Task: estimate the r2SCAN on r2SCAN+rVV10 geometries result for As-substituted γ-InSe (R3m, 2% As on the Se site, 3.4×10²⁰ cm⁻³) (bulk vdW solid, neutral dopant array, 3-fold In-coordinated site in the lower half of the layer (z), undoped-host lattice parameters from r2SCAN+rVV10, site point group 3m, SOC off) (remark: not checked against measurements; another form is close in energy, and other methods may prefer it).
Answer: distance of the Fermi level below the top of the valence band when as many holes are added to the undoped host's rigid bands 0.239 eV and Fermi-level density of states N(E$_F$) for the same number of holes in rigid host bands 2.4e+21 per eV per cm³

Task: estimate the PBEsol result for t-ZrO$_2$ (space group P42/nmc) co-doped with 6.25% La and 6.25% Sc on cation sites plus 3.12% compensating V_O per O site (unstressed, disorder represented by a single Zr$_{28}$La$_2$Sc$_2$O$_{62}$ quasirandom cell) (remark: not checked against measurements; the tetragonal cell is distorted, and is tetragonal only on average; the cell is held, and may deform if free; the atoms moved further after the cell was relaxed, which leaves some stress).
Answer: ε$_∞$ (mean) 5.46

Task: estimate the r2SCAN ΔSCF on HSE06 geometries result for an O atom (bonded to 3 Si at 1.79 to 1.80 Å; 4.9 Å from the defect's centre; 4.7 Å into the amorphous SiO2 from the interface) at an O vacancy (charge +2; 2.0 Å into the amorphous SiO2 from the interface) in a stack of m-phase HfO$_2$(001) on an amorphous SiO$_2$ layer (remark: atoms' shifts narrowly missed their lab check; one small model of the interface; atoms move off their sites).
Answer: O 1s core-level shift relative to the same atom in the defect-free structure 3.06 eV

Task: estimate the DD-r2SCAN result for the C$_{\mathrm{Si}}$-N$_{\mathrm{O}}$ complex in α-quartz SiO$_2$ (P3$_2$21) (lowest-energy structure taken separately for each charge) (remark: the supercell may bias an open shell's anisotropy; not checked against measurements).
Answer: minimum principal component of the elastic dipole tensor for q = 0 (positive = expansive) -8.7 eV, middle principal value of the elastic dipole tensor P$_{ij}$ at q = 0 (positive = expands the crystal) -7.3 eV and elastic dipole tensor, max. principal value (q = 0, > 0 for expansion) -2.7 eV

Task: estimate the r²SCAN result for bulk ZnTe (F-43m) in which 1.56% of the tellurium sites are occupied by iodine (impurity density 2.8×10²⁰ cm⁻³) (neutral dopants in a periodic supercell, lattice constants fixed at the undoped r2SCAN+rVV10 values, without SOC) (remark: the same calculation in HSE06 missed its lab check; the sampled k-points may miss some valleys).
Answer: increase in the absorption threshold energy on adding the same number of electrons to the undoped host in jellium 0.530 eV, optical effective mass m*$_{opt}$ of the dopant-free host with as many extra electrons and a uniform neutralizing background 0.231 m₀ and bare plasma frequency ω$_p$ of the dopant-free host with equally many electrons in jellium 1.29 eV

Q: What does ωB97M-V//ωB97X-D3(BJ) give for the gas-phase reaction CoCp2 + SiF(OSiH3)3 → CoCpF + Si(OSiH3)3(cyclo[CHCHCHCHCH]) (second reactant: a molecular model of a fluoride; surface modeled: silica) (remark: not checked against measurements; the saddle lies below the separated products)?
A: The ΔH‡ for the quartet channel at T = 298 K referenced to the isolated reactants is 127.8 kJ/mol.

Task: estimate the rev-vdW-DF2 result for SiH(CH$_3$)$_3$* → Si(CH$_3$)$_3$* + H* on Mo(110) precovered with 10.7 F/nm² (surface cell area 1.12 nm²) (remark: this method missed its lab check on clean surfaces' barriers; the layer rearranges into a higher form than its reference, and a lower one may exist; the layer has a lower arrangement that the search missed).
Answer: forward barrier E$_a$,fwd, referenced to the adsorbed reactant 0.20 eV

Task: estimate the PBEsol at r2SCAN's lattice result for the P$_{\mathrm{N}}$-S$_{\mathrm{N}}$ complex in GaN (charge +1, C1 symmetry, local vibrational mode: the 2nd highest of 3, in a phonon gap) (remark: its lab check passed, but had no case like this).
Answer: harmonic vibrational frequency 470 1/cm

Q: What does HSE06 give for Si on In's site next to Zn on In's site in bixbyite In2O3 (Ia-3) (charge +1, spin 1/2, on the In site with 6 O at a mean 2.19 Å and the In site with 6 O at a mean 2.19 Å, about C1 symmetry, nucleus: In with 6 O at 2.12 to 2.33 Å, 2.12 Å from the atom with the most spin) (remark: a lower, rearranged state exists)?
A: The ¹¹⁵In nuclear quadrupole coupling constant is -85.3 MHz, the quadrupole asymmetry parameter is 0.84, the ∫(ρ↑ − ρ↓) dV over the atom's Voronoi cell is -0.010 electrons, the s-projected spin magnetization within the atom's PAW sphere is -0.006 electrons, the local p-channel spin population (PAW-sphere projection) is -0.007 electrons and the d contribution to the site's PAW-sphere spin magnetisation is -0.001 electrons.

Q: What does r²SCAN give for an O atom (bonded to 2 Ga and 1 Zn; 3.96 Å from the defect) at interstitial H (charge +1; as a hydroxyl; nearest metals Ga at 2.4 Å, Zn at 2.6 Å, Ga at 2.7 Å, Zn at 2.9 Å and Ga at 3.1 Å) in amorphous Ga-Zn oxide (Ga:Zn = 1:1) (remark: not checked against measurements; a learned potential made the glass; without the cell's charged background, about 0.2 eV higher per unit of positive charge; with the core hole its sign may differ)?
A: The O 1s binding energy shift in the initial-state approximation, relative to the O mean in the pristine film is 0.17 eV and the initial-state ΔBE(O 1s) vs. the same atom without the defect is 0.09 eV.

Q: What does r2SCAN on r2SCAN+rVV10 geometries give for a surface Si atom (bonded to 3 Si, and to N of the adsorbate; 0.4 Å below the adsorbate-free surface's top heavy atom) beside reacted SiH2(NEt2)2 (split into C4H12NSi (on Si) and C4H10N (on Si)) on pristine p(2×2)-reconstructed Si(100) with buckled dimers (at a coverage of 0.42/nm²) (remark: other products may be lower)?
A: The ground-state partial charge on Si from Bader analysis is 0.27 e and the QTAIM charge of Si in the presence of the core hole, including the hole's charge is -0.60 e.

Task: estimate the LAK on r2SCAN geometries result for an O atom (neighbours Ga at 1.84 Å (which has 4 O), Zn at 1.92 Å (3 O), Zn at 1.93 Å (4 O); 2.74 Å from the defect) at an O vacancy with one H 2.1 Å away (charge 0; as H on metal; the missing O was bonded to 1 Ga and 3 Zn; the metals nearest to the vacant site are Ga at 1.7 Å, Zn at 2.1 Å, Zn at 2.4 Å, Zn at 2.4 Å and Zn at 3.3 Å) in amorphous Ga-Zn oxide (Ga:Zn = 1:2) (remark: not checked against measurements; a learned potential made the glass; it may ionize in a larger cell; this form is never the stable one in HSE06).
Answer: ¹⁷O Fermi contact term -116 MHz, ¹⁷O hyperfine principal value (smallest in magnitude) -107 MHz, principal ¹⁷O hyperfine coupling constant of intermediate magnitude -108 MHz and principal ¹⁷O hyperfine coupling constant of largest magnitude -133 MHz

Q: What does ωB97M-V/SMD//B3LYP-D4 with 12 explicit outer waters give for [Sn(H$_3$SiO$_4$)(OH)(H$_2$O)$_2$] in water (seesaw, singlet, ligand bound by 1 O, protonated at O ×3; ligand, in any protonation state: silicate)?
A: The total charge on the outer waters from IAO population analysis is -0.03 e.

Task: estimate the HSE06 result for the Ag$_{\mathrm{Zr}}$ defect in monoclinic ZrO$_2$ (P2$_1$/c) (charge 0, spin 1/2, about C1 symmetry, nucleus: Zr with 7 O at 2.08 to 2.18 Å, 2.08 Å from the atom with the most spin) (remark: a lower, rearranged state exists).
Answer: quadrupole interaction constant eQV_zz/h for zirconium-91 -41.5 MHz, quadrupole asymmetry parameter 0.08, ∫(ρ↑ − ρ↓) dV over the atom's Voronoi cell -0.019 electrons, s-projected spin magnetization within the atom's PAW sphere -0.003 electrons, local p-channel spin population (PAW-sphere projection) -0.001 electrons and d contribution to the site's PAW-sphere spin magnetisation -0.014 electrons

Q: What does HSE06 on r2SCAN geometries give for an O atom (of a hydroxyl; neighbours Ga at 1.86 Å (which has 3 O), Zn at 2.05 Å (4 O); H at 1.005 Å; 1.01 Å from the defect) at an O vacancy holding two H (charge +2; as one H on metal and a hydroxyl; the missing O was bonded to 2 Ga and 2 Zn; nearest metals Ga at 1.7 Å, Ga at 2.3 Å, Zn at 2.4 Å, Zn at 2.5 Å and Ga at 3.5 Å) in a-GaZnO (Ga:Zn = 2:1) (remark: such values missed their lab check; a learned potential made the glass)?
A: The ¹⁷O quadrupolar coupling constant C_Q is 4.66 MHz and the η (EFG) is 0.70.

Q: What does DD-PBE0 on HSE06 geometries give for the B$_{\mathrm{Al}}$-O$_{\mathrm{N}}$ complex in AlN (charge 0, spin 1/2, about Cs symmetry, nucleus: B with 3 N at 1.59 to 1.60 Å and 1 Al at 2.46 Å, part of the defect and with the most spin)?
A: The ¹¹B isotropic HFCC is 110 MHz, the b(¹¹B) (A∥ = a + 2b) is 33.8 MHz, the C$_Q$(¹¹B) is -0.06 MHz and the ∫(ρ↑ − ρ↓) dV over the atom's Voronoi cell is 0.487 electrons.

Q: What does PBEsol on HSE06 geometries give for Cr on Sn's site in rutile SnO2 (P42/mnm) (charge -1, spin 3/2, about D2h symmetry, nucleus: Cr with 6 O at 2.02 to 2.03 Å, part of the defect and with the most spin) (remark: not checked against measurements; not a gapped ground state in this method)?
A: The chromium-53 nuclear quadrupole coupling constant (NQCC) is -8.23 MHz.

Q: What does a mean-field microkinetic model on rev-vdW-DF2 (worse than guessing on published processes) give for thermal ALD of Ir on Ir(111) from IrF6, then (CH3)3CNH2 (doses: 10 Pa for 2 s then 100 Pa for 10 s, with 5 s purges) (remark: this model missed its lab check; no growth of Ir, with solid IrF3 favoured; that may be false, as this functional puts deposition too far uphill)?
A: The net Ir atom uptake per ALD cycle at 300 °C is 0.00 atoms/nm².

Q: What does B3LYP-D4/C-PCM give for Si-Si bond cleavage in Si(SiH$_3$)(OH)$_2$-SiH$_3$ (a cluster model of silicon) by HF$_2$⁻ in aqueous solution (plus 2 explicit H2O, etchant conc. 1 M, proceeding associatively) (remark: this method missed its lab check)?
A: The Gibbs free energy rise ΔG (25 °C, between the two barrier-defining points of ωB97M-V) is 73.0 kJ/mol.

Q: What does r2SCAN molecular dynamics give for one impact of a neutral 50 eV Ar atom on bare a-Al$_2$O$_3$ surface (along the surface normal, targeted 0.1 Å off the highest Al atom, path 0.10 Å from Al (0.5 Å below the top) and 1.69 Å from O (at the top), 0 K slab, depth zero at the host's highest atom, positive downward) (remark: one trajectory, not a mean; a learned potential made the glass)?
A: The kinetic energy of the projectile at t = 39.1 fs is 1.13 eV, the kinetic energy of the projectile at t = 65.2 fs is 1.34 eV, the kinetic energy of the projectile at t = 89.1 fs is 1.38 eV, the kinetic energy of the projectile at t = 113.2 fs is 1.43 eV and the kinetic energy of the projectile at t = 136.3 fs is 1.43 eV.

Q: What does PBEsol on HSE06 geometries give for the Al$_{\mathrm{Si}}$-Al$_{\mathrm{Si}}$ complex in Si$_2$N$_2$O (Cmc2$_1$) (charge +1, spin 3/2, about C1 symmetry, nucleus: N with 2 Si at 1.77 Å and 1 Al at 1.90 Å, 2.88 Å from the atom with the most spin) (remark: not a gapped ground state in this method)?
A: The ¹⁴N isotropic hyperfine coupling constant is 3.58 MHz, the dipolar hyperfine coupling T of ¹⁴N (A∥ = A$_{iso}$ + 2T) is 7.20 MHz, the ¹⁴N nuclear quadrupole coupling constant is 1.94 MHz and the ∫(ρ↑ − ρ↓) dV over the atom's Voronoi cell is 0.466 electrons.

Q: What does HSE06 on r2SCAN geometries give for an O atom (bonded to 3 In; 2.75 Å from the defect) at an O vacancy holding two H (charge +2; as one H on metal and a hydroxyl; the missing O was bonded to 4 In; nearest metals In at 2.2 Å, In at 2.2 Å, In at 2.2 Å, In at 2.7 Å and In at 3.8 Å) in a-InGaO (In:Ga = 3:1) (remark: such values missed their lab check; a learned potential made the glass)?
A: The ¹⁷O quadrupolar coupling constant C_Q is 3.37 MHz.

Task: estimate the HISS result for an O vacancy near the interface of nitrided SiO2 on Si(001) (2.7 Å into the amorphous SiO2 from interface 1, at a site bonded to 2 Si) (remark: one site in one model; the same calculation in HSE06 missed its lab check).
Answer: effective correlation energy U for defect charge q = +1 -0.40 eV

Task: estimate the rev-vdW-DF2 result for the reaction Al(EtCp)Cl* → AlCl* + (EtCp)* on Al-terminated NiAl(100) (remark: this method puts whole depositions too far uphill; an adsorbate's ring lies on the surface, and has nearly left its metal).
Answer: ΔE of reaction with adsorbates at infinite separation -0.86 eV

Q: What does r²SCAN give for an O atom (bonded to 4 In; 2.79 Å from the defect) at an O vacancy (charge +2; the missing O was bonded to 2 In and 1 Ga; nearest metals In at 2.5 Å, Ga at 2.6 Å, In at 2.6 Å, In at 3.2 Å and In at 3.5 Å) in amorphous In-Ga-Zn-O (In:Ga:Zn = 4:1:1) (remark: not checked against measurements; a learned potential made the glass; without the cell's charged background, about 0.2 eV higher per unit of positive charge; with the core hole its sign may differ)?
A: The O 1s binding energy shift in the initial-state approximation, relative to the O mean in the pristine film is 0.08 eV and the initial-state ΔBE(O 1s) vs. the same atom without the defect is -0.08 eV.

Task: estimate the ωB97M-V/SMD//B3LYP-D4 result for the first transition state in the aqueous cleavage of the Si-C bond of Si(OH)3-C2H5 (a cluster model of a low-k film, as made or after a plasma) by acid hydrolysis with H3O⁺ (3 further explicit waters, etchant at 1 mol/L, dissociative path; at this point: Si-C breaks and H transfer).
Answer: Si–C(leaving group) Wiberg bond index 0.43, intrinsic atomic orbital (IAO) charge on the Si center 1.92 e and IAO partial charge of the leaving carbon atom -0.73 e

Task: estimate the binary-encounter-Bethe (BEB) theory on G0W0 levels//ωB97X-D3(BJ) result for gaseous AlCl2(NSi2H6) (name: dichloro(disilylamido)aluminium) (remark: not checked against measurements).
Answer: electron-impact ionisation rate coefficient for Maxwellian electrons at kT = 2 eV 3.3e-16 m³/s, electron-impact ionisation rate coefficient for Maxwellian electrons at kT = 3 eV 3.4e-15 m³/s, electron-impact ionisation rate coefficient for Maxwellian electrons at kT = 5 eV 2.6e-14 m³/s and electron-impact ionisation rate coefficient for Maxwellian electrons at kT = 10 eV 1.4e-13 m³/s

Task: estimate the harmonic transition-state theory on rev-vdW-DF2 result for the surface reaction Ru(CO)$_4$(ads) → Ru(CO)$_3$(ads) + CO(ads) on Ru(0001) at an initial CO coverage of 7.9 nm⁻² (surface cell area 1.02 nm²) (remark: this method missed its lab check on clean surfaces' barriers; only an estimate, as no saddle converged; may be too fast, as any rise to the separated fragments isn't counted).
Answer: log10 of the unblocked reaction probability per gas-surface encounter at 300 °C (no blocking by the layer) 0.0

Task: estimate the PBEsol (partly with r2SCAN force constants) + T-matrix and Boltzmann transport result for the B$_{\mathrm{Si}}$ defect in beta-Si$_3$N$_4$ (P6$_3$/m) (charge-neutral paramagnetic centers with 1 unpaired electron, N$_{def}$ = 1×10^20 cm^-3) (remark: the same calculation in r2SCAN missed its lab check; leaves out scattering by the defect's spin or reorientation; this method makes the pure crystal's conductivity far too high; sensitive to a small gap between the defect's levels).
Answer: lattice thermal conductivity perpendicular to the c axis at 300 K 86.3 W/mK and lattice thermal conductivity along the c axis at 300 K 188 W/mK

Q: What does r²SCAN give for the Ni$_{\mathrm{Ti}}$ defect in anatase TiO$_2$ (I4$_1$/amd) (spin magnetic moments of 0 and 1 μB in charge states 0 and -1, respectively) (remark: the same atoms are lower as another defect; such values missed their lab check)?
A: The emission linewidth at 0 K for electron capture by the 0 charge state is 0.55 eV.

Q: What does HSE06 give for a chlorine-for-carbon substitution paired with a vanadium-for-silicon substitution in 4H-SiC (4H polytype, charge +3, spin 1/2, on the quasi-cubic site of C and the quasi-cubic site of Si, about Cs symmetry, nucleus: Si with 4 C at 1.85 to 1.94 Å and 1 V at 2.62 Å, 2.62 Å from the atom with the most spin, mean of 2 alike) (remark: the isotropic part lacks core polarization)?
A: The ²⁹Si principal hyperfine coupling constant (smallest in magnitude) is -24.1 MHz, the intermediate-magnitude principal value of the ²⁹Si hyperfine tensor is -25.1 MHz and the largest-magnitude principal component of A(²⁹Si) is -27.7 MHz.

Q: What does HSE06 on r2SCAN geometries give for a Ga atom (bonded to 5 O; 2.49 Å from the defect) at an O vacancy with one H 2.8 Å away (charge -1; as H on metal; the missing O was bonded to 2 In, 1 Ga and 1 Zn; the metals nearest to the vacant site are In at 1.5 Å, In at 2.1 Å, Zn at 2.2 Å, Ga at 2.2 Å and Ga at 3.4 Å) in amorphous In-Ga-Zn-O (In:Ga:Zn = 3:1:2) (remark: such values missed their lab check; a learned potential made the glass; metals trap two of the electrons, and in HSE06 such forms are almost never as stable as charge +1)?
A: The nuclear quadrupole coupling constant C_Q of ⁷¹Ga is -24.4 MHz.